Q: What does r²SCAN ΔSCF on r²SCAN+rVV10 geometries give for a surface Zr atom (bonded to 6 O, and to Cl of the adsorbate; 1.5 Å below the adsorbate-free surface's top heavy atom; one of 2 alike) beside intact adsorbed TiCl4 on hydroxylated monoclinic ZrO2(-111), with 4.5 bridging OH per nm² (coverage 0.75 per nm²) (remark: its lab check passed, but had no case like this; a bond of the surface opens; less sure for a transition metal in a compound)?
A: The Zr 3d5/2 core-level shift with respect to the substrate line is 0.15 eV, the initial-state part of BE(Zr 3d5/2) − BE(substrate Zr 3d5/2) is 0.12 eV and the final-state relaxation term in BE(Zr 3d5/2) − BE(substrate Zr 3d5/2) is 0.03 eV.